DFT results

Calculations on the (110) facet of dimagnesium silicide (Fm-3m) (6.7-Å-thick slab) with HSE06 yield an ionisation energy of 4.26 eV. With rev-vdW-DF2, we obtain for LuAl3 (P63/mmc) a DOS near E_F (about ±0.4 eV) of 0.357 states/eV per atom.